First-principles data

* cubic In2O3, Tc_In, on the In site with 6 O neighbours at a mean 2.19 Å, net spin 2 μB at charge +2 and 3 μB at charge +1, in a metastable form at charge +1: r2SCAN (remark: from an extrapolated curve; such barriers missed their lab check, and real ones can be far lower) ΔEb for electron capture, q = +2 (classical, from potential energy curves along the configuration coordinate) 0.05 eV, Marcus electron-capture barrier, q = +2 0.04 eV
* monoclinic ZrO2, C_i, net spin 0 μB at charge 0 and 1 μB at charge -1, in a metastable form at charge 0: DD-r2SCAN (remark: one charge is never the lowest (negative U); a lower electronic state was found; such barriers missed their lab check, and real ones can be far lower) ΔEb for electron capture, q = 0 (classical, from potential energy curves along the configuration coordinate) 0.08 eV, Marcus electron-capture barrier, q = 0 0.04 eV
* Si, (Pt_Si–O_i) defect complex, net spin 0 μB at charge 0 and 1 μB at charge -1: HSE06 (remark: such barriers missed their lab check, and real ones can be far lower) ΔEb for electron capture, q = 0 (classical, from potential energy curves along the configuration coordinate) 0.02 eV, Marcus electron-capture barrier, q = 0 0.02 eV, Marcus hole-capture barrier, q = -1 1.38 eV
* monoclinic HfO2, (Nb_Hf–H_i) defect complex, net spin 0 μB at charge 0 and 1 μB at charge -1: DD-r2SCAN (remark: from an extrapolated curve; such barriers missed their lab check, and real ones can be far lower) ΔEb for electron capture, q = 0 (classical, from potential energy curves along the configuration coordinate) 0.27 eV
* GaN, (Zn_Ga–V_Ga) defect complex, net spin 2 μB at charge 0 and 3 μB at charge -1, in a metastable form at charge 0: HISS (remark: the same atoms are lower as another defect; may be a broken-symmetry spin state; the spin is unsure; the carrier changes its orbital on the way; from an extrapolated curve; such barriers missed their lab check, and real ones can be far lower) height of the crossing point above the initial-state minimum in the configuration coordinate diagram, hole capture at q = -1 0.30 eV
* monoclinic Ga2O3, Re_Ga, on the Ga site with 6 O neighbours at a mean 2.00 Å, net spin 1 μB at charge +3 and 2 μB at charge +2: r2SCAN (remark: from an extrapolated curve; such barriers missed their lab check, and real ones can be far lower) ΔEb for electron capture, q = +3 (classical, from potential energy curves along the configuration coordinate) 0.83 eV
* InGaZnO4 (P2/m), (O_i–O_i) defect complex, with its cations ordered, net spin 1 μB at charge -1 and 0 μB at charge -2: HISS (remark: one charge is never the lowest (negative U); the pair isn't bound at some charges; such barriers missed their lab check, and real ones can be far lower) ΔEb for electron capture, q = -1 (classical, from potential energy curves along the configuration coordinate) 0.00 eV, Marcus electron-capture barrier, q = -1 0.00 eV, Marcus hole-capture barrier, q = -2 0.22 eV
* β-Si3N4, (O_N–H_i) defect complex, on the N site with 3 Si neighbours at a mean 1.74 Å, net spin 1 μB at charge -1 and 0 μB at charge -2, in a metastable form at charge -1: r2SCAN (remark: one charge is never the lowest (negative U); it has rearranged away from the named sites; the pair isn't bound at some charges; one vibration describes it poorly; such barriers missed their lab check, and real ones can be far lower) ΔEb for electron capture, q = -1 (classical, from potential energy curves along the configuration coordinate) 0.09 eV, Marcus electron-capture barrier, q = -1 0.01 eV, height of the crossing point above the initial-state minimum in the configuration coordinate diagram, hole capture at q = -2 1.47 eV, Marcus hole-capture barrier, q = -2 0.32 eV
* ZnO, Fe_Zn, net spin 5 μB at charge +1 and 4 μB at charge 0: HSE06 (remark: such barriers missed their lab check, and real ones can be far lower) ΔEb for electron capture, q = +1 (classical, from potential energy curves along the configuration coordinate) 0.21 eV, height of the crossing point above the initial-state minimum in the configuration coordinate diagram, hole capture at q = 0 0.68 eV
* 4H-SiC, (Sc_Si–C_i) defect complex, on the quasi-cubic site of Si, net spin 0 μB at charge +3 and 1 μB at charge +2: HSE06 (remark: the same atoms are lower as another defect; one charge is never the lowest (negative U); an unsure charge correction; such barriers missed their lab check, and real ones can be far lower) height of the crossing point above the initial-state minimum in the configuration coordinate diagram, hole capture at q = +2 0.03 eV, Marcus hole-capture barrier, q = +2 0.03 eV
* α-Al2O3, Sc_Al, net spin 0 μB at charge 0 and 1 μB at charge -1: r2SCAN (remark: from an extrapolated curve; such barriers missed their lab check, and real ones can be far lower) ΔEb for electron capture, q = 0 (classical, from potential energy curves along the configuration coordinate) 0.13 eV, Marcus electron-capture barrier, q = 0 0.14 eV